Task: estimate the r2SCAN+rVV10 result for the (102) surface of AgAlTeSe in I212121.
Answer: surface energy 0.50 J m⁻²

Q: What does r2SCAN+rVV10 give for Ga3GeTe2 in R3m, rhombohedral?
A: The ρ is 5.39 g cm⁻³, the decomposition energy ΔEd (compound minus competing phases) is 76 meV per atom, the cohesive energy (E_coh) is 3.24 eV/atom and the density of states at the Fermi level is 0.24 per eV per atom.